DFT results

We ran r2SCAN+rVV10 on PtGa2SiS6 [R-3m] and found that its volume per atom is 20 Å3/atom.
When orthorhombic CuMnAsO4 [Cmcm] is calculated with r2SCAN+U, the net magnetic moment μ is 0.0 μ_B/atom.
When Ac2NiHfSbAsF4 [P3m1] is calculated with DFT-HSE06, the formation energy is -2.8 eV per atom.
We ran DFT-r2SCAN on tetragonal SrZnO [P4/nmm] and found that its volume per atom is 16 Å3/atom.